{"formula": "Y5PTe5", "sg": "C2/m", "xc": "r2SCAN+rVV10", "product of resistivity and electron mean free path along the least favourable axis [×10⁻¹⁶ Ω m²]": 35.9}
{"formula": "Fe2MnAl", "sg": "P4/mmm", "xc": "DFT-r2SCAN", "density [g/cc]": 6.37}
{"formula": "Ca2SnBi5", "sg": "Cmmm", "xc": "r2SCAN+rVV10", "PDOS(EF) of calcium 3d orbitals per eV per atom of Ca": 0.27, "PDOS(EF) of tin 5s orbitals per eV per atom of Sn": 0.11, "PDOS(EF) of tin 5p orbitals per eV per atom of Sn": 0.49, "PDOS(EF) of bismuth 6s orbitals per eV per atom of Bi": 0.044, "PDOS(EF) of bismuth 6p orbitals per eV per atom of Bi": 0.51}
{"formula": "Fe2Ir", "sg": "C2/m", "xc": "DFT-r2SCAN", "normalized volume derivative of the magnetic moment, (V/M)(dM/dV)": 0.51, "bulk modulus [GPa]": 224}
{"formula": "BaNiPuS3", "sg": "Cmcm", "xc": "DFT-r2SCAN", "plasma frequency [eV]": 0.83, "Fermi-surface rms average of vF [×10⁵ m/s]": 1.15, "ρ0λ product [×10⁻¹⁶ Ω m²]": 104, "plasma frequency along the direction where it is lowest [eV]": 0.37, "largest principal plasma frequency [eV]": 1.21, "resistivity scaling figure of merit ρλ for the best axis [×10⁻¹⁶ Ω m²]": 49.9}
{"formula": "C7H14CuN4S2", "sg": "P2_1", "xc": "r2SCAN+rVV10", "H 1s electron count per atom (filled states)": 0.6, "hydrogen 1s band centre (filled states only, valence band top at zero) [eV]": -5.55, "S 3p electron count per atom (filled states)": 4.3, "sulfur 3p band centre (filled states only, valence band top at zero) [eV]": -2.10}
{"formula": "C7H5Br2O2Re", "sg": "P2_1/m", "xc": "r2SCAN+rVV10", "E_f [eV/atom]": -0.3}
{"formula": "Ba4AmIr3O12", "sg": "C2/m", "xc": "DFT-HSE06", "theoretical Eg (direct) [eV]": 0.35}
{"formula": "Ir2ZnGe", "sg": "P4/mmm", "xc": "DFT-r2SCAN", "Ir 5d electron count per atom (filled states)": 8.3, "iridium 5d band centre (filled states only, Fermi level at zero) [eV]": -3.51, "Zn 3d electron count per atom (filled states)": 10, "zinc 3d band centre (filled states only, Fermi level at zero) [eV]": -7.73, "Ge 4s electron count per atom (filled states)": 1.4, "germanium 4s band centre (filled states only, Fermi level at zero) [eV]": -10.61}
{"formula": "Zr2WCo3", "sg": "R-3m", "xc": "DFT-r2SCAN", "Co spin moment magnitude (with SOC) [Bohr magnetons]": 1.28}
{"formula": "CsSe2IO8", "sg": "C2/m", "xc": "DFT-r2SCAN", "electron effective mass me* along the b direction [m₀]": 0.30, "conduction-band effective mass 20° off the bc-plane normal [m₀]": 3.7, "effective electron mass at 20° to the c direction [m₀]": 25}
{"formula": "Sr3LaCo2Ta2O12", "sg": "Pm", "xc": "r2SCAN+U", "theoretical Eg (direct) [eV]": 1.07, "theoretical electronic band gap Eg with SOC included [eV]": 1.03}
{"formula": "LaAgZnIn", "sg": "F-43m", "xc": "DFT-r2SCAN", "volume per atom [Å³/atom]": 23}
{"formula": "SiAsH", "sg": "Pm", "xc": "r2SCAN + SOC", "spin splitting of the valence band [meV]": 9, "spin-splitting energy ΔE (CB) [meV]": 0.00, "conduction-band spin-splitting constant α [eV Å]": 0.11}
{"formula": "K4CuAgSb2", "sg": "C2/m", "xc": "r2SCAN+rVV10", "shear modulus G [GPa]": 9.8, "tensile modulus [GPa]": 25.5, "lateral contraction ratio ν": 0.30, "density [g/cc]": 3.65, "bulk modulus [GPa]": 20.8, "Ranganathan–Ostoja-Starzewski anisotropy index": 2.6}
{"formula": "RbNa3WO5", "sg": "C2/m", "xc": "DFT-r2SCAN", "hole mass 3° off the a-axis [m₀]": 5.2, "hole effective mass along [010] [m₀]": 6.8, "m* of holes at 3° from the normal to (001) [m₀]": 22}